Computed values

ordered Ag2HgSnSe0.5S1.5Te2 in Cm was studied in PET-OMAD-S (machine-learned potential), where its atomic volume equals 29 Å³/atom.

Within PET-OMat-S (machine-learned potential), ordered Zr0.4Ti0.6N(010) surface in Immm (slab thickness = 8.8 Å) is found to have a surface energy σ of 1.1 J/m2.

Within HSE03, the (001) surface of ScPtGe in Pnma (14.8 Å film) (remark: doubtful) is found to have an electronic density of states near the Fermi level (within about 0.2 eV) of 0.398 states/eV per atom.

Within LDA, a (010) slab of cesium platinum oxide Cs4PtO4 in C2/m (slab thickness = 6.6 Å) (remark: doubtful: it includes the strain energy of another functional's geometry) is found to have a surface energy σ of 0.5 J/m2.